Calculated properties

When ordered MnP0.25As0.75 (Pm) (+2.4% axial strain in the [001] direction) is calculated with r²SCAN, the magnetic moment is 1.05 μB/atom. We ran GGA-PBEsol on Ca6Si2NF (Fm-3m) and found that its longitudinal speed of sound in a polycrystal is 6.671 km/s, its transverse speed of sound in a polycrystal is 4.193 km/s and its elastic Debye temperature is 497.5 K.